Calculated properties

r2SCAN run on delafossite PdCoO2 (#166), +3% [1-100]/[0001] shear strain finished: density of states within about 0.2 eV of the Fermi level = 0.123 states/eV per atom, energy relative to the unstrained cell = 1.762 meV/atom, shear stress = 1.842 GPa
r2SCAN run on Mn2Co3Si (#194) finished: bulk modulus = 163 GPa
AM05 run on Mn2Au10AlIn (I4/mmm), spins alternating (101) planes (remark: doubtful: it includes the strain energy of another functional's geometry) finished: energy relative to the ferromagnetic start = 54.32 meV per Mn atom
EV93 run on SrB2PbO6 (R-3) finished: mean electronic relative permittivity = 3.554, long-wavelength refractive index (mean over directions) = 1.885, birefringence (extraordinary less ordinary index) = -0.244